formula & case & functional & remark & isotropic ¹H HFCC [MHz] & principal ¹H hyperfine coupling constant of least magnitude [MHz] & principal value of A(¹H) with the second-largest magnitude [MHz] & principal value of A(¹H) with the largest magnitude [MHz] \\
\hline
InGaZnO$_4$ (amorphous, low density, 5.53 g/cm³) & H atom (neighbours Ga at 1.65 Å (which has 3 O), Zn at 1.75 Å (3 O); nearest O at 2.69 and 2.75 Å; H at 2.27 Å) at an O vacancy holding two H (charge +1; as two H on metals; the missing O was bonded to 2 In, 1 Ga and 1 Zn; nearest metals Ga at 1.7 Å, Zn at 2.0 Å, In at 2.6 Å, In at 2.9 Å and Ga at 3.1 Å) & HSE06 on r2SCAN geometries & a learned potential made the glass; the structure isn't a minimum in HSE06; this form is never the stable one in HSE06 & 36.3 & 31.5 & 32.6 & 44.8 \\